Calculated properties

An O atom (neighbours Ga at 1.87 Å (which has 3 O), Ga at 1.88 Å (5 O), Zn at 2.26 Å (5 O), Zn at 2.37 Å (5 O); 2.94 Å from the defect) at an O vacancy holding one H (charge 0; as H on metal; the missing O was bonded to 1 In and 2 Ga; nearest metals Ga at 1.6 Å, Ga at 1.9 Å, In at 2.5 Å, Zn at 3.3 Å and In at 3.5 Å) in amorphous In-Ga-Zn oxide (In:Ga:Zn = 1:3:2) was studied in r²SCAN (remark: not checked against measurements; a learned potential made the glass; it may ionize in a larger cell; this form is never the stable one in HSE06), where its contact hyperfine parameter for O-17 equals -75.4 MHz, its oxygen-17 principal hyperfine parameter A of smallest magnitude equals -67.8 MHz, its intermediate-magnitude principal component of the oxygen-17 hyperfine interaction equals -68.3 MHz and its principal ¹⁷O HFCC (largest in magnitude) equals -90.1 MHz.

The reaction Y-O + H2O → Y-OH + H-O of one molecule with one Y-O bond in Y2O3 in the amorphous state (at one 2.27 Å bond picked for a low product and as typical, with the attacked Y bonded to 7 O, and the leaving O to 4 Y at angles of 93°, 123° and 133° to the bond) was studied in transition-state theory on r²SCAN+rVV10 (remark: not checked against measurements; a learned potential made the glass; other bonds change too; the search is unsure in glasses with a metal; the attacked bond doesn't fully break; no tunnelling or back reaction), where its base-10 logarithm of the unimolecular rate constant in s⁻¹ for reaction of the pre-reactive complex at 400 °C equals 10.1, its log10(r/s⁻¹) for the per-bond rate r at 400 °C and an equilibrium gas pressure of 1 bar equals -1.7, its base-10 logarithm of the unimolecular rate constant in s⁻¹ for reaction of the pre-reactive complex at 900 °C equals 11.5 and its log10(r/s⁻¹) for the per-bond rate r at 900 °C and an equilibrium gas pressure of 1 bar equals 0.9.

Within ωB97M-V//ωB97X-D3(BJ), gaseous AlMe(NMe2)⁻ (anion of: (dimethylamido)(methyl)aluminium) is found to have a spin multiplicity of the ground state of 1.

Within PBEsol ΔSCF on r²SCAN+rVV10 geometries, a C atom (bonded to 3 H and N; one of 2 alike) of intact adsorbed 1,3-dimethylimidazol-2-ylidene on dried a-SiO2 slab with a free OH coverage of 1.4 nm⁻² and strained Si exposed at the surface (surface coverage 0.69 nm⁻²) (remark: its lab check passed, but had no case like this; one small patch, and a learned potential made the glass; the surface is metastable, as it has a lower form) is found to have a binding energy Eb of the carbon 1s level with respect to the vacuum level of the surface without adsorbates (calibrated to one measured line) of 292.23 eV.

Aluminum-site iron (Fe_Al) in wurtzite AlN (ground-state structure at each charge state q) was studied in r²SCAN (remark: not checked against measurements), where its acceptor ionization energy (0/1-) equals 3.10 eV, its pressure coefficient of the energy separation from the VBM up to the (0/-1) level equals 12 meV/GPa and its pressure coefficient of EC − ε(0/-1) equals 30 meV/GPa. When AlN (P63mc) is measured, the defect level above the valence band is 3 eV (polycrystal, for Fe, acceptor, (-/0) transition, Al site, PL excitation spectroscopy).

the gas-phase dissociative ionization e⁻ + MoCl(CO)5 → MoCl(CO)4 + CO⁺ + 2 e⁻ was studied in PBE0-D3(BJ)//ωB97X-D3(BJ) (remark: not checked against measurements), where its thermochemical threshold at 0 K equals 15.18 eV.

near-interface regular Hf–O bond, a-HfO2 on a-In2O3 (2.0 Å into the amorphous HfO2 from interface 1, total charge 0, reaction: Hf-O + H2 → Hf-H + H-O) was studied in HSE06 (remark: one path at one site in one model; may include a change elsewhere in the stack; not checked against measurements), where its relative energy of the initial state (zero: separated neutral site and H2 gas molecule) equals 0.71 eV, its energy of the transition state with respect to the neutral site plus free H2 equals 1.57 eV and its ΔEFS vs. neutral site + H2(g) equals 1.00 eV.

Within r²SCAN, Al on Ga's site next to interstitial H in wurtzite GaN in P63mc (charge -1) is found to have a ⟨q_Bader⟩ over 3 N atoms at 1.9 Å from the defect centre of -1.78 e, a ⟨q_Bader⟩ over 2 Ga atoms at 2.3 Å from the defect centre of 1.63 e, a ⟨q_Bader⟩ over 2 Ga atoms at 2.7 Å from the defect centre of 1.61 e, a N QTAIM charge (single atom, 2.9 Å from the defect centre, lower-valued of 2 site types there) of -1.76 e, a 2-atom average QTAIM charge for the higher-valued of 2 kinds of N site 2.9 Å from the defect centre of -1.60 e and a q_Bader(N) for one atom 3.0 Å from the defect center of -1.61 e.

Within r²SCAN+rVV10 on rescaled rev-vdW-DF2 geometries, Nb in place of one Sc atom 2.6 Å below the Al/Sc-terminated Al3Sc(111) surface (remark: the same calculation in rev-vdW-DF2 missed its lab check on pure metals) is found to have a substitution energy of Nb for Sc relative to bulk Nb and bulk Sc of 0.27 eV and a segregation energy ΔE_seg referenced to a like site 4.9 Å beneath the surface (negative values favour this site) of -0.20 eV.

Within r²SCAN on r²SCAN+rVV10 geometries, one Ne atom in Al2O3 in the amorphous state (in the ring of 4 Al and 4 O forming one cell's limiting constriction, whose centre lies 1.62 Å from the nearest atom of the undistorted network, shortest contact 2.19 Å for Ne···O) (remark: not checked against measurements; a learned potential made the glass; bonds of the glass change) is found to have a percolation barrier for permeation through the glass, measured from the free gas of 2.96 eV and a migration barrier from the lowest-energy site to the highest saddle point on the most favorable path through the glass of 2.60 eV.

single Pt atom on freestanding single-vacancy (SV) graphene, one C atom removed was studied in rev-vdW-DF2 on r²SCAN+rVV10 geometries (remark: the same calculation in r2SCAN+rVV10 missed its lab check), where its binding energy at the global-minimum site with respect to the free atom, positive if bound equals 7.41 eV, its transition-state energy for penetration relative to the free atom equals -4.18 eV, its energy at the global minimum site vs. adatom on the pristine sheet equals -5.55 eV and its relative energy of the pass-through transition state (zero: adatom on pristine sheet) equals -2.33 eV.

the GeH2(GeH3)-GeH3 + F⁻ reaction in water (Ge-Ge cleavage, Ge cluster model) (direct reaction in 1 M etchant without forming an adduct, 3 extra explicit solvent waters) was studied in ωB97M-V/SMD//B3LYP-D4 (remark: this method missed its lab check), where its Eel(reactant complex) − Eel(separated reactants) equals -24.5 kJ/mol, its ΔE_elec(separated reactants → IM, bond cleaved, new group on the centre) equals 76.8 kJ/mol, its electronic energy of the second transition state relative to the separated reactants (Ge-O forms and H transfer) equals 114.8 kJ/mol and its Eel(product complex) − Eel(separated reactants) equals 15.2 kJ/mol.

The band of the rock of SiH3 bonded to Ge (2 modes per cell) at the reacting site after the step SiH4(g) → SiH3* + H* (at two bonded surface atoms (bare Ge and bare Ge)) on H-terminated Si(110) (apart from the reaction site) (simulation cell of 1.3 nm²) was studied in rev-vdW-DF2 (remark: not checked against measurements; the product may have lower forms), where its infrared intensity per cell for polarization perpendicular to the surface equals 1.0 km/mol.

Within CCSD(T)//ωB97X-D3(BJ), the gas-phase reaction CH3C(O)OH + Si(OH)3(Si(OH)3) → SiH(OH)3 + Si(OH)3(OC(O)(CH3)) (second reactant: a molecular model of an oxygen vacancy, which is an Si-Si bond; surface modeled: silica) (remark: not checked against measurements) is found to have an enthalpy change of the reaction at 298 K of -138.0 kJ/mol.

Within HSE06, a tungsten interstitial (W_i) in tantalum nitride (Ta3N5) in Cmcm (remark: a lower state may be missing; spin-orbit coupling matters here, and is left out; less sure for a partly filled d or f shell; an unsure finite-size correction; a charge may not be stable; this method missed its lab check) is found to have a (6+/5+) defect level above the top of the valence band of 1.17 eV and a (6+/5+) defect level below the bottom of the conduction band of 1.10 eV.

Within LAK on r²SCAN geometries, a Ga atom (bonded to 4 O; 2.77 Å from the defect) at interstitial H (charge +1; as a hydroxyl; nearest metals In at 2.5 Å, In at 2.7 Å, In at 2.7 Å, Ga at 2.7 Å and Ga at 2.8 Å) in InGaZnO4 in the amorphous state (remark: such values missed their lab check; a learned potential made the glass) is found to have a ⁷¹Ga quadrupole coupling C_Q (eQV_zz/h) of -11.6 MHz.